First-principles data

gas-phase reaction HfCl3(StBu) → HfCl3 + StBu | PBE0-D3(BJ) | Hf-S distance to the leaving ligand in the reactant: 2.375 Å | total Wiberg-Mayer bond order to the leaving ligand: 1.17 | relaxed force constant of the bond that breaks: 219 N/m | Bader charge on the leaving ligand in the reactant: -0.48 e | electronic dissociation energy to unrelaxed fragments: 409 kJ/mol
gaseous Rh(MeCp)(CO)2, name: dicarbonyl(methylcyclopentadienyl)rhodium | ωB97X-D3(BJ) | zero-point energy: 3.530 eV
amorphous In-Zn oxide (In:Zn = 2:1), O atom (bonded to 4 In; 3.51 Å from the defect) at interstitial H (charge +1; as a hydroxyl; nearest metals Zn at 2.4 Å, Zn at 2.5 Å, In at 2.6 Å, In at 2.7 Å and In at 2.9 Å) | DFT (r2SCAN) (remark: not checked against measurements; a learned potential made the glass; without the cell's charged background, about 0.2 eV higher per unit of positive charge; with the core hole its sign may differ) | initial-state O 1s binding-energy shift (relative to its element's mean in the defect-free film): 0.84 eV | initial-state O 1s binding-energy shift (relative to the same atom without the defect): 0.10 eV
adsorbate-free Ru (0001) facet, surface Ru atom (bonded to 9 Ru, and to 2 C of the adsorbate; 0.3 Å above the adsorbate-free surface's top heavy atom) beside reacted W(CO)6 (split into C5O5W (on Ru) and CO (on Ru)), θ = 0.99 nm⁻² | RPBE ΔSCF on r²SCAN+rVV10 geometries (remark: its lab check passed, but had no case like this; other products may be lower) | core-level Ru 3d5/2 binding energy (from the Fermi level, calibrated to one measured line): 279.75 eV | core-level Ru 3d5/2 binding-energy shift (relative to the substrate's own line): -0.25 eV
removal of one fluorine atom from an isolated FeF(CO) molecule to leave Fe(CO) | B2GP-PLYP-D3(BJ)//ωB97X-D3(BJ) (remark: not checked against measurements; spin-contaminated; a ground state's spin is unsure) | bond dissociation energy at 0 K: 5.75 eV
bare (0001) face of cobalt, reaction CoCp2 → Co(C5H5)* + C5H5* (CoCp2 = bis(cyclopentadienyl)cobalt) at a full inhibitor layer of acetylacetone (enol) (bound by Hacac → C5H7O2* + ½ H2; 2.7 per nm²), 1.47 nm² surface unit cell | optB88-vdW//r²SCAN+rVV10 (remark: not checked against measurements; a structure isn't fully relaxed; a surface atom is drawn up, over an unknown barrier; from a constrained structure, not a true saddle; the inhibitors move aside, over an unknown barrier) | transition-state energy (relative to the separated reactants): 4.02 eV | activation barrier (from the adsorbed state): 4.78 eV | shift of the transition-state energy by the inhibitor (inhibited less uninhibited surface, each at its best site): 4.85 eV
substitutional Si on the Ru site at the Σ5(310)[001] symmetric tilt grain boundary of CsCl-type RuAl, areal solute density 3.55 atoms/nm² | DFT (r2SCAN) | shortest Si-Ru distance: 2.32 Å | shortest Si-Al distance: 2.43 Å | Bader charge of the Si solute: 0.09 e | expansion normal to the boundary, relative to the clean one: 0.06 Å
tetragonal BaO3Ti, silicon-on-titanium substitution (Si_Ti) | DFT (r2SCAN) (remark: the perfect host is probably unstable at 0 K) | distance from the Si atom to its nearest neighbour, O (charge +2): 1.65 Å | displacement of the Si atom from the lattice site (charge +2): 0.47 Å | distance from the Si atom to its nearest neighbour, O (charge +1): 1.70 Å | displacement of the Si atom from the lattice site (charge +1): 0.27 Å | distance from the Si atom to its nearest neighbour, O (charge 0): 1.67 Å | displacement of the Si atom from the lattice site (charge 0): 0.41 Å
Ge (Fd-3m) with As on 0.781% of the Ge sites (3.4×10²⁰ cm⁻³), periodic array of neutral dopants, at the undoped r2SCAN lattice, no spin-orbit coupling, conduction band edge taken at L | HSE06 on r²SCAN geometries (remark: this method missed its lab check; the Fermi level is uncertain; the sampled k-points may miss some valleys) | Fermi level above the valence band edge: 0.999 eV | rise of the absorption edge: 0.329 eV
ClF3 on Si(111) terminated by one H atom per surface Si atom, coverage 0.87 per nm², reacted: split into FCl (unbound) and 2 × F (on Si), 2 Cl-F bonds opened | RPBE-D3//r²SCAN+rVV10 (remark: not checked against measurements; other products may be lower) | reactive adsorption energy from the gas (negative if exothermic): -5.75 eV
MoP in P-6m2, free-standing 1.75 nm thick (0001) film, 11 atomic layers, both faces P-terminated, 300 K, current along [1-100] | RPBE on rescaled r²SCAN geometries (remark: not checked against measurements) | ballistic conductance per width (Fermi level shifted by -0.2 eV): 8.94 G₀/nm | ballistic conductance per width (Fermi level shifted by -0.1 eV): 9.53 G₀/nm | ballistic conductance per width (Fermi level shifted by +0.1 eV): 14.0 G₀/nm | ballistic conductance per width (Fermi level shifted by +0.2 eV): 12.6 G₀/nm
Cl atom transfer from adsorbed SiH2Cl to the Si-terminated NbSi2(10-12) surface, leaving SiH2* | r²SCAN+rVV10//rev-vdW-DF2 (remark: not checked against measurements) | reaction energy (each species adsorbed separately): -0.55 eV